monoclinic BiSbTe₃ in P2/m, point defect Mo_{Bi}, ordered phase of the alloy / DD-RSH-CAM / nearest-neighbour distance dNN of Mo (neighbour: Te), charge 0: 2.83 Å / molybdenum displacement from the lattice site in the 0 charge state: 0.28 Å